Calculations on a regular Si-Si bond with added S (charge 0; 1.5 Å into the Si from the interface; nearest its centre are S at 0.8 Å, Si at 1.8 Å and Si at 1.8 Å) in a stack of (001)Si/SiO$_2$ structure (model no. 3) with PBEsol on HSE06 geometries (remark: atoms' shifts narrowly missed their lab check; one small model of the interface) yield an initial-state Si 2p binding-energy shift caused by the defect (one atom 3.5 Å from the defect's centre) of 0.41 eV, an initial-state Si 2p binding-energy shift caused by the defect (one atom 3.6 Å from the defect's centre, the lower in value of 2 sorts there) of -0.39 eV, an initial-state Si 2p binding-energy shift caused by the defect (one atom 3.6 Å from the defect's centre, the higher in value of 2 sorts there) of 0.30 eV, an initial-state Si 2p binding-energy shift caused by the defect (mean over 4 atoms 3.7 Å from the defect's centre) of 0.16 eV, an initial-state O 1s binding-energy shift caused by the defect (one atom 3.8 Å from the defect's centre) of 0.18 eV and an initial-state Si 2p binding-energy shift caused by the defect (one atom 3.9 Å from the defect's centre) of 0.16 eV.
Calculations on a Si dangling bond (backed by three Si) (charge 0; spin moment 1 μB; 0.6 Å into the Si from the Si/SiO2 interface at the channel's lower face; nearest its centre are Si at 0.0 Å, Si at 2.3 Å and Si at 2.3 Å) in a stack of HfO2/SiO2 on Si(001) (model 2) with PBEsol on HSE06 geometries (remark: atoms' shifts narrowly missed their lab check; one small model of the interface) yield an initial-state Si 2p binding-energy shift caused by the defect (one atom 3.5 Å from the defect's centre) of 0.03 eV, an initial-state O 1s binding-energy shift caused by the defect (one atom 3.5 Å from the defect's centre) of 0.02 eV, an initial-state Si 2p binding-energy shift caused by the defect (one atom 3.7 Å from the defect's centre) of 0.00 eV, an initial-state Si 2p binding-energy shift caused by the defect (one atom 3.8 Å from the defect's centre) of -0.01 eV, an initial-state Si 2p binding-energy shift caused by the defect (mean over 3 atoms 4.0 Å from the defect's centre) of 0.00 eV and an initial-state Si 2p binding-energy shift caused by the defect (mean over 3 atoms 4.1 Å from the defect's centre) of 0.02 eV.